| Formula | Symmetry | Case | Functional | Result |
|---|---|---|---|---|
| orthorhombic RuMo$_3$Nb$_4$ | No. 47 | - | PBEsol | softest optical mode frequency at q = 0 (negative if unstable) 101.9 cm^-1 |
| triclinic In$_2$Zn$_2$MgSe$_6$ | No. 1 | +2% biaxial strain parallel to (100), zero out-of-plane strain | HSE06 | softest optical mode frequency at q = 0 (negative if unstable) 48.54 cm^-1 |
| cubic AlSrO$_3$ | No. 221 | - | r2SCAN | softest optical mode frequency at q = 0 (negative if unstable) 205.3 cm^-1 |
| monoclinic MgSiO$_3$ | No. 12 | - | rigid-ion Morse (force field) | softest optical mode frequency at q = 0 (negative if unstable) 150.3 cm^-1 |
| Ta3AlC2 | P63/mmc | +1.5% uniaxial strain along [0001] | HSE06 | softest optical mode frequency at q = 0 (negative if unstable) 48.55 cm^-1 |
| orthorhombic SnGe$_8$C$_3$ | No. 25 | - | PET-MAD-S 1.6 (machine-learned potential) | softest optical mode frequency at q = 0 (negative if unstable) -593.5 cm^-1 |
| monoclinic AlInSc$_2$N$_4$ | No. 6 | - | r2SCAN | softest optical mode frequency at q = 0 (negative if unstable) 118.6 cm^-1 |
| triclinic TiSe$_2$Cl$_2$ | No. 2 | lattice fixed to that of ZrSe$_2$Cl$_2$ | rVV10 | softest optical mode frequency at q = 0 (negative if unstable) 55.91 cm^-1 |
| TiRuAgPt | Pmmm | - | MACE-MPA-0 (machine-learned potential) | softest optical mode frequency at q = 0 (negative if unstable) 94.28 cm^-1 |
| tetragonal GaMnTi | No. 107 | lattice fixed to that of VMnGa | r2SCAN | softest optical mode frequency at q = 0 (negative if unstable) 231.9 cm^-1 |
| Zn6SeTe5 | Pmm2 | - | PET-MAD-S 1.6 (machine-learned potential) | softest optical mode frequency at q = 0 (negative if unstable) 38.70 cm^-1; lattice thermal conductivity at 300 K, averaged over x, y and z 13.53 W/(m K); isotopically pure lattice thermal conductivity κ$_{pure}$ at 300 K, averaged over x, y and z 14.02 W/(m K) |
| orthorhombic Sc$_2$SrO$_4$ | No. 62 | - | HSE06 | softest optical mode frequency at q = 0 (negative if unstable) 89.21 cm^-1 |